Calculated properties

According to r2SCAN ΔSCF on r2SCAN+rVV10 geometries, an In atom (in C2H6In; bonded to 2 C, and to 2 O of the surface) of the adsorbed product of the step O-H* + InMe3 → O-InMe2* + CH4 on hydroxyl-covered m-ZrO₂(1̄11) with terminal OH at 2.3/nm², bridging OH at 2.3/nm² and H₂O at 2.3/nm² (adsorbed at a surface density of 0.75 × 10¹⁴ per cm²) (remark: its lab check passed, but had no case like this; its calibration, in a metal, may not carry over; the product may have lower forms) has a binding energy Eb of the indium 3d5/2 level with respect to the vacuum level of the surface without adsorbates (calibrated to one measured line) of 449.43 eV.
According to a mean-field microkinetic model on r2SCAN+rVV10//rev-vdW-DF2 (worse than guessing on published processes), thermal ALD of Mo₅Si₃ on Si-terminated Mo₅Si₃(110) from Mo((CH₃)₃CN)2(N(CH₃)₂)2, then SiH₃Cl (doses: 10 Pa for 2 s then 100 Pa for 10 s, with 5 s purges) (remark: this model missed its lab check; growth from the precursor alone may be false; the model has no sink for the precursor's carbon, so any that stays limits growth; some by-products' volatility is assumed; saturation is unsure, as dense layers rebuild the surface; no growth of Mo5Si3, with solid Si3N4 favoured; that may be false, as this functional puts deposition too far uphill) has a net per-cycle Mo growth at 400 °C of 0.00 atoms/nm² and a net per-cycle Si growth at 400 °C of 0.00 atoms/nm².
At the DFT (r2SCAN) level, Mo substituting for W at the (114)[1-10] symmetric tilt grain boundary in C11b WSi2 (one solute atom per 0.82 nm²) (remark: not checked against measurements) shows a ΔE_seg for the lowest-energy segregation site, bulk WSi₂ substitutional reference (negative = attractive) of -0.05 eV.
According to DD-r2SCAN, a pair made of a Ga monovacancy and a Si substitutional on As in zinc-blende GaAs (space group F4̄3m) (total magnetic moment 0 μB for q = -2 and 1 μB for q = -3) (remark: the pair isn't bound at some charges; such values missed their lab check) has a vertical emission energy for radiative electron capture at charge state -2 of 0.10 eV, a vertical photoionisation energy for electron release from charge state -3 of 0.39 eV, a photon energy of vertical emission on hole capture at charge -3, if radiative of 0.96 eV and a vertical valence-band-to-defect transition energy, initial charge -2 of 1.25 eV.
According to rev-vdW-DF2, the elementary step CH₃C(O)O* + * → CH₂C(O)O* + H* on Pt(111) has a C-H separation at the saddle point for the dissociating bond of 1.50 Å, a rigid-slab imaginary frequency at the first-order saddle point, given as a positive number of 895 cm⁻¹, a Q_ads^TS (Bader, net) of -0.43 e and a ZPE correction to the forward barrier of -0.17 eV.
According to r2SCAN ΔSCF on r2SCAN+rVV10 geometries, an O atom (bonded to O, and to Ge of the surface; one of 2 alike) of intact adsorbed O3 on Ge(100)-p(2×2) (clean, buckled dimers) (adsorbed at a surface density of 0.78 × 10¹⁴ per cm²) (remark: at best metastable, as a reacted form is lower; less sure, as electrons probably drifted into a level that the hole pulls down) has a binding energy Eb of the oxygen 1s level with respect to the vacuum level of the surface without adsorbates (calibrated to one measured line) of 536.05 eV.
At the HSE06 on r2SCAN geometries level, an O atom (bonded to 2 In and 1 Ga; 2.80 Å from the defect) at an O vacancy with one H 4.3 Å away (charge -1; as H on metal; the missing O was bonded to 1 In and 2 Ga; the metals nearest to the vacant site are Ga at 1.6 Å, Ga at 1.7 Å, In at 1.8 Å, Ga at 2.7 Å and Ga at 4.2 Å) in amorphous In-Ga oxide (In:Ga = 1:1) (remark: such values missed their lab check; a learned potential made the glass; metals trap two of the electrons, and in HSE06 such forms are almost never as stable as charge +1) shows a ¹⁷O QCC (C_Q) of 3.65 MHz.
At the PBEsol on HSE06 geometries level, Y on Al's site in wurtzite AlN (space group P63mc) (charge +1, spin 1/2, about Cs symmetry, nucleus: Al with 4 N at 1.87 to 1.90 Å, 4.53 Å from the atom with the most spin, mean of 2 alike) shows a quadrupole coupling constant CQ(²⁷Al) of -2.40 MHz and an atomic spin population (Voronoi partitioning) of 0.005 electrons.